First-principles data

With HSE06, we obtain for Si₃Ge₄ [C2/m] (at 4 GPa) a computed smallest direct gap of 1.527 eV. With EV93, we obtain for Mn₂FePd₆ [Fmmm] (strained +4.5% in shear between [100] and [010]) (remark: not the ground state) a net magnetic moment of 1.41 μB/atom. Calculations on AlB₅N₆ [P3m1] (-3.6% biaxial strain parallel to (101̄0)) with PET-MAD-S 1.6 (machine-learned potential) yield a volume of 6.2 Å³/atom. With HISS, we obtain for FeSi₂ [I4/mmm] a density of states within about 0.2 eV of the Fermi level of 0.203 states/eV per atom, a spin polarisation near the Fermi level of 85.91 %, a largest spin moment on one atom of 2.386 μB and an energy relative to the Cmce structure of 140.5 meV/atom. Calculations on HgBe₄SSe₄ [R3m] with PBEsol yield a mean electron effective mass of 0.22 m_e. Calculations on W3Se2Te4 [P-6m2] (+2% biaxial strain in the (0001) plane) with N12-SX yield a computed smallest direct gap of 0.440 eV. With rVV10, we obtain for C₁₀H₄N₂S₂ [P1̄] (at 2 GPa) a hole mass (harmonic mean over directions) of 1.466 m_e. Calculations on Al₃NbMo₄ [P4/mmm] (-1.5% biaxial strain parallel to (100)) with r2SCAN yield a density of states within about 0.2 eV of the Fermi level of 0.553 states/eV per atom, an energy relative to the unstrained cell of 10.06 meV/atom and a mean in-plane stress, positive in tension of -6.696 GPa. Calculations on MnPd [P4/mmm] ((001) biaxial strain, ε∥ = +3%, ε⊥ = 0) with EV93 (remark: not the ground state) yield a net magnetic moment of 2.24 μB/atom. With r2SCAN, we obtain for Pd₆NiSn [P4/mmm] a density of 11.28 g/cm³, a mean distance to the nearest neighbour of 2.736 Å, a lattice constant a of 5.548 Å, a lattice constant c of 3.902 Å and a mean distance from the Sn site to its 12 nearest neighbours of 2.790 Å. Calculations on V2Pt3 [I4/mmm] with BEEF-vdW yield a volume of 14.7 Å³/atom. Calculations on Tl2AsGeH [P21/m] with rev-vdW-DF2 yield a formation energy of 0.11 eV/atom. Calculations on MgV₂O₅ [Cmcm] with HSE06 yield a computed band gap of 3.49 eV. With LDA, we obtain for Ag₂In₄BiSbS₄ [C222] a volume of 27.0 Å³/atom. With SevenNet-0 (machine-learned potential), we obtain for Zn2HfGeO6 [R3] (remark: without LO-TO splitting) a highest zone-center phonon frequency of 764 cm-1. With HSE06, we obtain for Mg2Pb3Se3S2 [Imm2] a longest distance from Pb to its first shell of neighbours of 3.210 Å. Calculations on Cu₂HgGeS₂Te₂ [Fmm2] with PBEsol yield a formation energy of -0.18 eV/atom. With HSE06+D3(BJ), we obtain for SeTe [C2/m] ((001) biaxial strain, ε∥ = +2%, ε⊥ = 0) a density of states within about 0.2 eV of the Fermi level of 0.238 states/eV per atom and a mean Fermi velocity of 9.120 10⁵ m/s. Calculations on Y₄AuZn [P4/mmm] (+1.2% biaxial strain parallel to (001)) with r2SCAN yield a volume of 27.2 Å³/atom. With r2SCAN, we obtain for La₃Li₂Sn₂ [Immm] a lattice constant a of 4.640 Å, a lattice constant b of 4.746 Å, a lattice constant c of 18.88 Å, a density of 5.335 g/cm³, a mean distance to the nearest neighbour of 2.929 Å and a shortest distance from Sn to its first shell of neighbours of 2.735 Å. With WC, we obtain for Lu₂SbO₂ [I4/mmm] a computed band gap of 0.00 eV. Calculations on Cs₂HfF₄Br₂ [C2/m] (+1% biaxial strain parallel to (001)) with HSE06+BSE yield a binding energy of the lowest direct exciton of 1.986 eV, an energy of the lowest bright exciton of 4.649 eV and a refractive index at 589 nm with excitons of 1.715. Calculations on MgLi₂SnS₄ [I4̄2m] with PBEsol+D3 (remark: doubtful) yield a hole mass (harmonic mean over directions) of 0.705 m_e. With PBEsol, we obtain for ε1-Cu₃Ge [Pmmn] a volume of 12.3 Å³/atom. Calculations on Sr6Ca6SnSi5 [P-6] (+1.5% biaxial strain in the (0001) plane) with PET-MAD-S 1.6+D3(BJ) (machine-learned potential) yield a volume of 31.0 Å³/atom. With LDA, we obtain for Zn₂STe [I4̄2d] a bulk modulus of 68 GPa. With PBEsol, we obtain for Y₅Cu₄Al [P4/mmm] a bulk modulus of 76 GPa. When VB2 (P6/mmm) is measured, the formation enthalpy is -0.704 eV/atom (298 K). With LAK, we obtain for AlB2-type VB₂ [P6/mmm] a formation energy of -0.75 eV/atom. With r2SCAN, we obtain for Mg4Au3In [R-3m] a lattice constant a of 4.700 Å, a lattice constant c of 23.16 Å, a density of 9.026 g/cm³ and a mean distance to the nearest neighbour of 2.796 Å. Calculations on Sn₃Te₄ [R3̄m] with rev-vdW-DF2 yield a lattice constant a of 4.310 Å, a lattice constant c of 42.03 Å, a density of 6.384 g/cm³ and a mean distance to the nearest neighbour of 3.044 Å. Calculations on PdAgZnAl [F4̄3m] (at the lattice parameters of PdAgZnIn) with optB88-vdW yield a density of states within about 0.2 eV of the Fermi level of 0.313 states/eV per atom and a mean Fermi velocity of 11.53 10⁵ m/s. With SevenNet-0 (machine-learned potential), we obtain for Ac₂SeH₄ [R3̄m] a formation energy of -1.03 eV/atom.